When LaYIn2S6 (space group Pmn21) is calculated with HSE06 (remark: doubtful: it includes the strain energy of another functional's geometry), the enthalpy of mixing ΔH_mix from the Pnma end members YInS3 and LaInS3 is 2.488 meV atom⁻¹.